Calculated properties

- PbSnS₂ (space group R3̄m, No. 166), +1.5% biaxial strain in the (0001) plane: MS1 energy relative to the unstrained cell 2.778 meV/atom, mean in-plane stress, positive in tension 1.220 GPa